DFT results

crystal & symmetry & system & method & result \\
\hline
cubic BaSrZr$_{2}$O$_{6}$ & No. 225 & - & SevenNet-l3i5 (machine-learned potential) & wavenumber of the lowest-lying optical phonon at the Brillouin zone centre (negative if imaginary) -136.3 1/cm \\
tetragonal Ba$_{2}$InTaO$_{6}$ & No. 123 & - & PET-OMAD-S (machine-learned potential) & wavenumber of the lowest-lying optical phonon at the Brillouin zone centre (negative if imaginary) -101.0 1/cm \\
orthorhombic Na$_{2}$PtO$_{2}$ & No. 71 & +2.4% (001) biaxial strain & LDA & wavenumber of the lowest-lying optical phonon at the Brillouin zone centre (negative if imaginary) 140.3 1/cm \\
rhombohedral In$_{2}$S$_{3}$ & No. 148 & - & PBE & wavenumber of the lowest-lying optical phonon at the Brillouin zone centre (negative if imaginary) 57.50 1/cm \\
trigonal In$_{2}$GaN$_{3}$ & No. 164 & +0.75% (10$\bar{1}$0) biaxial strain & GFN1-xTB (tight binding) & wavenumber of the lowest-lying optical phonon at the Brillouin zone centre (negative if imaginary) 90.89 1/cm \\
monoclinic Au$_{3}$Al$_{2}$GaS$_{6}$ & No. 8 & - & PET-OMat-S (machine-learned potential) & wavenumber of the lowest-lying optical phonon at the Brillouin zone centre (negative if imaginary) 28.14 1/cm \\
Cs2PdI6 & Fm-3m & - & PET-MAD-S 1.6+D3(BJ) (machine-learned potential) & wavenumber of the lowest-lying optical phonon at the Brillouin zone centre (negative if imaginary) 35.79 1/cm \\
WTe$_{2}$ & - & two-dimensional crystal, uniaxial ΔL/L$_{0}$ = -1.6% along the in-plane direction orthogonal to a shortest lattice vector & CHGNet 0.3.0 (machine-learned potential) & wavenumber of the lowest-lying optical phonon at the Brillouin zone centre (negative if imaginary) 85.07 1/cm \\
hcp Zn & - & biaxially strained by +2.25% in the (11$\bar{2}$0) plane, cell otherwise fixed & vdW-DF & wavenumber of the lowest-lying optical phonon at the Brillouin zone centre (negative if imaginary) -30.24 1/cm \\
skutterudite IrSb$_{3}$ & - & uniaxial strain ε = -2.4% along [111] & PBEsol & wavenumber of the lowest-lying optical phonon at the Brillouin zone centre (negative if imaginary) 79.90 1/cm \\
InP & Pa-3 & - & PBEsol & wavenumber of the lowest-lying optical phonon at the Brillouin zone centre (negative if imaginary) 53.40 1/cm \\
cubic VCoSi & No. 216 & uniaxial strain ε = +2% along [001] & PBE & wavenumber of the lowest-lying optical phonon at the Brillouin zone centre (negative if imaginary) 279.5 1/cm \\
monoclinic HfSn$_{3}$S$_{8}$ & No. 12 & - & MACE-MPA-0+D3(BJ) (machine-learned potential) & wavenumber of the lowest-lying optical phonon at the Brillouin zone centre (negative if imaginary) 38.75 1/cm \\
Cs2AgSbCl6 double perovskite & Fm-3m & +2% biaxial strain in the (110) plane & PBEsol & wavenumber of the lowest-lying optical phonon at the Brillouin zone centre (negative if imaginary) 15.28 1/cm; ε$_{∞}$ (isotropic average) 4.745; n$_{avg}$ (long-wavelength limit, mean over directions) 2.178 \\
CuAu-I ordered InGaAs2 & P-4m2 & at 4.5 GPa & LDA & wavenumber of the lowest-lying optical phonon at the Brillouin zone centre (negative if imaginary) 43.50 1/cm \\
V2MoN3 & Immm & - & PET-OMat-S (machine-learned potential) & wavenumber of the lowest-lying optical phonon at the Brillouin zone centre (negative if imaginary) -256.5 1/cm \\
tetragonal MoPt$_{2}$Ni$_{3}$Si$_{6}$ & No. 99 & - & SevenNet-l3i5 (machine-learned potential) & wavenumber of the lowest-lying optical phonon at the Brillouin zone centre (negative if imaginary) 56.73 1/cm \\
rhombohedral Al$_{2}$PSb & No. 160 & P = 4 GPa & SevenNet-l3i5+D3(BJ) (machine-learned potential) & wavenumber of the lowest-lying optical phonon at the Brillouin zone centre (negative if imaginary) 63.62 1/cm \\
cadmoselite (CdSe) & - & - & LDA & wavenumber of the lowest-lying optical phonon at the Brillouin zone centre (negative if imaginary) 32.75 1/cm \\
hexagonal CdZnSe$_{2}$ & No. 186 & -3% (0001) biaxial strain & Stillinger-Weber (force field) & wavenumber of the lowest-lying optical phonon at the Brillouin zone centre (negative if imaginary) 46.49 1/cm \\
monoclinic ScInGa$_{2}$N$_{4}$ & No. 6 & uniaxial strain ε = +4.5% along [100] & PBE & wavenumber of the lowest-lying optical phonon at the Brillouin zone centre (negative if imaginary) 99.87 1/cm \\
hexagonal Ge$_{3}$Si & No. 187 & - & PET-OMAD-S (machine-learned potential) & wavenumber of the lowest-lying optical phonon at the Brillouin zone centre (negative if imaginary) 50.19 1/cm \\
hexagonal AlBNP & No. 187 & [1$\bar{1}$00], [11$\bar{2}$0] shear strain component = +1.5% & PBE+D3(BJ) & wavenumber of the lowest-lying optical phonon at the Brillouin zone centre (negative if imaginary) 51.50 1/cm \\
HfZrO4 & R-3m & at 6 GPa & MACE-MPA-0 (machine-learned potential) & wavenumber of the lowest-lying optical phonon at the Brillouin zone centre (negative if imaginary) 101.1 1/cm \\
rhombohedral In$_{4}$AlAsSb$_{4}$ & No. 160 & - & PET-OMAD-S (machine-learned potential) & wavenumber of the lowest-lying optical phonon at the Brillouin zone centre (negative if imaginary) 28.05 1/cm \\
trigonal ScCu$_{2}$GaO$_{4}$ & No. 164 & -1.5% (0001) biaxial strain & MACE-MPA-0 (machine-learned potential) & wavenumber of the lowest-lying optical phonon at the Brillouin zone centre (negative if imaginary) 48.25 1/cm \\
trigonal GeSi$_{3}$ & No. 156 & - & Tersoff (force field) & wavenumber of the lowest-lying optical phonon at the Brillouin zone centre (negative if imaginary) 144.3 1/cm \\
TiSiO4 & Cmmm & - & rigid-ion Morse (force field) & wavenumber of the lowest-lying optical phonon at the Brillouin zone centre (negative if imaginary) 39.08 1/cm \\
trigonal Cd$_{3}$S$_{2}$Te & No. 156 & -2% (0001) biaxial strain & Stillinger-Weber (force field) & wavenumber of the lowest-lying optical phonon at the Brillouin zone centre (negative if imaginary) 58.24 1/cm \\
orthorhombic Ba$_{2}$SrTi$_{3}$O$_{9}$ & No. 25 & - & MACE-MPA-0 (machine-learned potential) & wavenumber of the lowest-lying optical phonon at the Brillouin zone centre (negative if imaginary) -124.6 1/cm \\
monoclinic Ni$_{4}$Si$_{3}$Ge & No. 6 & - & MACE-MPA-0 (machine-learned potential) & wavenumber of the lowest-lying optical phonon at the Brillouin zone centre (negative if imaginary) 132.0 1/cm \\
tetragonal WNi & No. 123 & -3.6% (001) biaxial strain & PBEsol & wavenumber of the lowest-lying optical phonon at the Brillouin zone centre (negative if imaginary) 176.7 1/cm \\